First-principles data

[DFT (PBEsol)] Cu2HgS4Sn (space group Fmm2): volume = 20.9 Å³ per atom